Compound  Space group  System  Method  Relative energy ΔE_LDA with respect to the trial's reported lower-energy structure [meV atom⁻¹]
rock-salt ScS  Fm-3m  compare: structure  LDA against the same structure relaxed again  19